According to DFT-LDA, Au3In (space group Pmmn) (remark: doubtful: it includes the strain energy of another functional's geometry) has an E_form of -0.14 eV atom⁻¹.

At the PET-OMat-S (machine-learned potential) level, the orthorhombic LaLuO3(001) surface (11.6 Å slab) shows a specific surface energy of 1.11 J/m^2.